Simulation summary

Task: estimate the r2SCAN+U result for a (0001)-oriented F<sub>6</sub>MnNi surface (space group #148) (terminated by a half-occupied layer of Ni, with 3 F beneath).
Answer: Ni surface-atom displacement along the outward normal, referenced to the slab center -2.12 angstrom

Q: What does r2SCAN meta-GGA give for a (001)-oriented Ruddlesden-Popper Cu<sub>2</sub>F<sub>7</sub>K<sub>3</sub> surface (F-terminated, with K beneath)?
A: The F surface-atom displacement along the outward normal, referenced to the slab center is -0.01 angstrom.

Task: estimate the r2SCAN meta-GGA result for the (11-20) surface of Sc4NiPt2Zn (space group R-3m) (ending in Sc4NiPt2Zn over Sc4NiPt2Zn).
Answer: Sc surface-atom displacement along the outward normal, referenced to the slab center 0.06 angstrom, Pt surface-atom displacement along the outward normal, referenced to the slab center -0.27 angstrom, Zn surface-atom displacement along the outward normal, referenced to the slab center 0.05 angstrom and Ni surface-atom displacement along the outward normal, referenced to the slab center -0.35 angstrom

Task: estimate the r2SCAN meta-GGA result for a (001)-oriented CoGeTe surface (space group #61) (Te-terminated, with Co beneath).
Answer: Te surface-atom displacement along the outward normal, referenced to the slab center 0.06 angstrom

Task: estimate the r2SCAN meta-GGA result for a (0001)-oriented palmierite-type Ba<sub>3</sub>Nb<sub>2</sub>O<sub>8</sub> surface (space group #166) (Ba-terminated, with 3 O beneath).
Answer: Ba surface-atom displacement along the outward normal, referenced to the slab center -0.18 angstrom

Task: estimate the r2SCAN+rVV10 result for a (001)-oriented AlClO surface (space group #59) (Cl-terminated, with Al beneath).
Answer: Cl surface-atom displacement along the outward normal, referenced to the slab center 0.00 angstrom

Q: What does r2SCAN+rVV10 give for the (0001) surface of Mg2Ga2Se5 (space group P-3m1) (ending in Se over Ga)?
A: The Se surface-atom displacement along the outward normal, referenced to the slab center is 0.00 angstrom.

Q: What does r2SCAN+rVV10 give for the (011) surface of C6H8Cl2O4Pb2 (space group P21/c) (ending in Cl over Cl, half a plane of Pb, H, HO, H5O, C, PbH, C3O, C, CO and Cl)?
A: The Cl surface-atom displacement along the outward normal, referenced to the slab center is -0.10 angstrom.

Task: estimate the r2SCAN meta-GGA result for the (10-10) surface of GdH3 (space group P-3c1) (ending in GdH3 over H).
Answer: Gd surface-atom displacement along the outward normal, referenced to the slab center -0.20 angstrom

Task: estimate the r2SCAN meta-GGA result for a (100)-oriented O<sub>5</sub>SrTiV surface (space group #15) (O-terminated, with O and SrTiVO beneath).
Answer: O surface-atom displacement along the outward normal, referenced to the slab center -0.14 angstrom

Q: What does r2SCAN meta-GGA give for a (010)-oriented AuMg<sub>2</sub>Sr surface (space group #63) (Sr-terminated, with 2 Mg beneath)?
A: The Sr surface-atom displacement along the outward normal, referenced to the slab center is -0.06 angstrom.

Q: What does r2SCAN meta-GGA give for a (100)-oriented AlN<sub>2</sub>Ti surface (space group #123) (terminated by a half-occupied layer of AlN, with TiN beneath)?
A: The Al surface-atom displacement along the outward normal, referenced to the slab center is -0.29 angstrom and the N surface-atom displacement along the outward normal, referenced to the slab center is -0.07 angstrom.

Q: What does r2SCAN+rVV10 give for the (10-13) surface of 1T-VSe2 (space group P-3m1) (ending in Se over Se, V and Se)?
A: The Se surface-atom displacement along the outward normal, referenced to the slab center is -0.39 angstrom.

Task: estimate the r2SCAN+rVV10 result for a (001)-oriented CuP<sub>15</sub> surface (space group #2) (P-terminated, with 2 P beneath).
Answer: P surface-atom displacement along the outward normal, referenced to the slab center 0.04 angstrom

Task: estimate the r2SCAN meta-GGA result for a (010)-oriented BaGe<sub>4</sub>Rh<sub>2</sub>S<sub>6</sub> surface (space group #61) (terminated by a half-occupied layer of Ba, with S beneath).
Answer: Ba surface-atom displacement along the outward normal, referenced to the slab center -0.60 angstrom

Task: estimate the r2SCAN meta-GGA result for a (100)-oriented Cu<sub>2</sub>SSe<sub>2</sub>Si surface (space group #36) (Se-terminated, with Cu beneath).
Answer: Se surface-atom displacement along the outward normal, referenced to the slab center 0.07 angstrom

Q: What does r2SCAN+rVV10 give for the (0001) surface of TlBiTe2 (space group R-3m) (ending in half a plane of Tl over Te)?
A: The Tl surface-atom displacement along the outward normal, referenced to the slab center is -0.30 angstrom.

Task: estimate the r2SCAN meta-GGA result for a (121)-oriented Cu<sub>4</sub>Pt surface (space group #87) (Cu4Pt-terminated, with Cu4Pt beneath).
Answer: Cu surface-atom displacement along the outward normal, referenced to the slab center -0.03 angstrom and Pt surface-atom displacement along the outward normal, referenced to the slab center -0.02 angstrom

Q: What does r2SCAN meta-GGA give for a (100)-oriented Bi<sub>2</sub>InS<sub>4</sub> surface (space group #55) (Bi-terminated, with S, S and In beneath)?
A: The Bi surface-atom displacement along the outward normal, referenced to the slab center is -0.02 angstrom.

Task: estimate the r2SCAN+rVV10 result for a (011)-oriented Bi<sub>5</sub>CaY<sub>4</sub> surface (space group #71) (terminated by a half-occupied layer of Ca, with Bi beneath).
Answer: Ca surface-atom displacement along the outward normal, referenced to the slab center -0.14 angstrom

Q: What does r2SCAN meta-GGA give for the (100) surface of Ag4OF2 (space group C2/m) (ending in half a plane of F over 2 Ag)?
A: The F surface-atom displacement along the outward normal, referenced to the slab center is -0.28 angstrom.

Q: What does r2SCAN meta-GGA give for a (100)-oriented β-Sn surface (Sn-terminated, with Sn beneath)?
A: The Sn surface-atom displacement along the outward normal, referenced to the slab center is -0.08 angstrom.

Q: What does r2SCAN meta-GGA give for a (001)-oriented P<sub>6</sub>Si<sub>4</sub>Sr<sub>3</sub> surface (space group #11) (terminated by 2 P, with Sr beneath)?
A: The P surface-atom displacement along the outward normal, referenced to the slab center is 0.09 angstrom.

Task: estimate the r2SCAN meta-GGA result for a (110)-oriented Na<sub>3</sub>OS<sub>3</sub>V surface (space group #36) (NaS-terminated, with Na beneath).
Answer: Na surface-atom displacement along the outward normal, referenced to the slab center -0.12 angstrom and S surface-atom displacement along the outward normal, referenced to the slab center 0.09 angstrom